the gas-phase protolysis Pt(CH3)2(cod) + N2H4 → Pt(NH2NH)(CH3)(cod) + CH4, cod: 1,5-cyclooctadiene | transition-state theory with Eckart tunneling on ωB97M-V//ωB97X-D3(BJ) (remark: this method missed its lab check on rates) | log10 of the reaction probability per collision (100 °C, high-pressure limit) -26.0 | log10 of the reaction probability per collision (200 °C, high-pressure limit) -21.9 | log10 of the reaction probability per collision (300 °C, high-pressure limit) -19.1 | log10 of the reaction probability per collision (400 °C, high-pressure limit) -17.1
the gas-phase abstraction BBr3 + SiH3 → BBr2 + SiH3Br | transition-state theory with Eckart tunneling on ωB97M-V//ωB97X-D3(BJ) | log10 of the reaction probability per collision (100 °C, high-pressure limit) -8.7 | log10 of the reaction probability per collision (200 °C, high-pressure limit) -7.8 | log10 of the reaction probability per collision (300 °C, high-pressure limit) -7.2 | log10 of the reaction probability per collision (400 °C, high-pressure limit) -6.7
the gas-phase protolysis Al(CH3)3 + HCl → Al(CH3)2Cl + CH4 | transition-state theory with Eckart tunneling on ωB97M-V//ωB97X-D3(BJ) (remark: this method missed its lab check on rates; overstated, as the saddle lies below the reactants) | log10 of the reaction probability per collision (100 °C, high-pressure limit) -3.9 | log10 of the reaction probability per collision (200 °C, high-pressure limit) -3.8 | log10 of the reaction probability per collision (300 °C, high-pressure limit) -3.7 | log10 of the reaction probability per collision (400 °C, high-pressure limit) -3.7
bare TiN(100) surface, reaction [C6H5S]* + Ru(EtCp)2 → EtCp* + [C6H5S]Ru(EtCp) (Ru(EtCp)2 = bis(ethylcyclopentadienyl)ruthenium) at a full inhibitor layer of benzenethiol (bound by PhSH → C6H5S* + ½ H2; 2.8 per nm²), less one molecule per cell,, 1.78 nm² supercell, gas pressure 10 Pa | transition-state theory on r2SCAN+rVV10 (remark: not checked against measurements; a lower path may exist; from a constrained structure, not a true saddle; with estimated vibrations) | log10 of the reaction probability per collision (250 °C) -30.4
amorphous Si3N4 with 4.3 NH2 and 4.3 NH per nm², reaction [C5H7O2]* + Mo(C6H6)2 → [C5H7O2]Mo(C6H6)* + C6H6 at a full inhibitor layer of acetylacetone (enol) (bound by Hacac + NH2* → C5H7O2* + NH3; 3.4 per nm²), less one molecule per cell,, 1.16 nm² cell, gas at 10 Pa | transition-state theory on optB88-vdW//r2SCAN+rVV10 (remark: not checked against measurements; a structure isn't fully relaxed; from a constrained structure, not a true saddle; its edge-sharing tetrahedra may be unusually reactive; one patch of a glass that a learned potential made; the slab has a lower form; with estimated vibrations) | log10 of the reaction probability per collision (250 °C) -8.0
gas-phase silylation Ru(C2H5)Cp(CO)2 + SiH4 → Ru(SiH3)Cp(CO)2 + C2H6 | transition-state theory with Eckart tunneling on ωB97M-V//ωB97X-D3(BJ) (remark: not checked against measurements; part of the path wasn't followed, so the barrier may be higher) | log10 of the reaction probability per collision (100 °C, high-pressure limit) -26.3 | log10 of the reaction probability per collision (200 °C, high-pressure limit) -21.6 | log10 of the reaction probability per collision (300 °C, high-pressure limit) -18.4 | log10 of the reaction probability per collision (400 °C, high-pressure limit) -16.2
gas-phase reaction WCl5 + Si(OH)(CH3)(OSiH3)2 → W(OSi(CH3)(OSiH3)2)Cl4 + HCl, second reactant: a molecular model of a silanol beside a methyl; surface modeled: a low-k organosilicate | transition-state theory with Eckart tunneling on ωB97M-V//ωB97X-D3(BJ) (remark: not checked against measurements; overstated, as the saddle lies below the reactants; strong spin-orbit coupling is left out) | log10 of the reaction probability per collision (100 °C, high-pressure limit) -4.4 | log10 of the reaction probability per collision (200 °C, high-pressure limit) -5.0 | log10 of the reaction probability per collision (300 °C, high-pressure limit) -5.3 | log10 of the reaction probability per collision (400 °C, high-pressure limit) -5.6
pristine Mo(110), reaction MoCl5 → MoCl4* + Cl* at a full inhibitor layer of aniline (bound by aniline → C6H6N* + ½ H2; 2.6 per nm²), less one molecule per cell,, 1.54 nm² supercell, gas pressure 10 Pa | transition-state theory on rev-vdW-DF2//r2SCAN+rVV10 (remark: not checked against measurements; an upper limit; with estimated vibrations) | log10 of the reaction probability per collision (400 °C) 0.0